Calculated properties

Al2O3 on Al0.25Ga0.75N(0001), Al atom (bonded to 4 O at 1.75 to 1.84 Å; 2.2 Å from the defect's centre; 4.1 Å into the amorphous Al2O3 from the interface at the Ga face (0001) of Al0.25Ga0.75N) at an O vacancy (charge +2; 3.6 Å into the amorphous Al2O3 from the interface at the Ga face (0001) of Al0.25Ga0.75N) in a stack / HSE06 ΔSCF (remark: atoms' shifts narrowly missed their lab check; one small model of the interface; the glass has partly ordered; includes a wider rearrangement of the stack; the frozen core made Al's shifts 12% off in test molecules) / Al 2p core-level shift relative to the same atom in the defect-free structure: 1.36 eV
diamond-cubic germanium, Al–Li defect pair (Al_Ge–Li_i), at the measured lattice, charge 0, atom: Al with 4 Ge at 2.41 to 2.49 Å and 1 Li at 2.55 Å, part of the defect / r2SCAN ΔSCF (remark: such values missed their lab check, which had only other elements; one k-point can split like atoms by about 0.3 eV) / Al 2p BE shift referenced to the aluminum-on-germanium defect with charge -1: 0.39 eV / initial-state contribution to the Al 2p core-level shift relative to substitutional Al on the Ge site in charge state -1: 0.39 eV / final-state component of the Al 2p CLS (vs. Al_Ge with q = -1): 0.00 eV
Al2O3/4H-SiC(0001) interface, Al atom (bonded to 2 O at 1.77 to 1.79 Å, 1 C at 1.97 Å and 1 Al at 2.59 Å; 2.0 Å from the defect's centre; 1.1 Å into the amorphous Al2O3 from the interface at the C face (000-1) of 4H-SiC) at an O vacancy (charge -1; spin moment 1 μB; 1.8 Å into the amorphous Al2O3 from the interface at the C face (000-1) of 4H-SiC) in a stack / r2SCAN ΔSCF on HSE06 geometries (remark: atoms' shifts narrowly missed their lab check; one small model of the interface; the mean of any spin-split line; the frozen core made Al's shifts 12% off in test molecules) / Al 2p core-level shift relative to the same atom in the defect-free structure: -1.53 eV
a-Al2O3/a-SiO2 stack, Al atom (bonded to 3 O at 1.74 to 1.89 Å and 1 Al at 2.67 Å; 1.4 Å from the defect's centre; at the interface) at an O vacancy (charge 0; 0.5 Å into the amorphous Al2O3 from the interface) in a stack / r2SCAN ΔSCF on HSE06 geometries (remark: atoms' shifts narrowly missed their lab check; one small model of the interface; the frozen core made Al's shifts 12% off in test molecules) / Al 2p core-level shift with respect to the mean binding energy in the interior of a-Al2O3 without the defect: -0.57 eV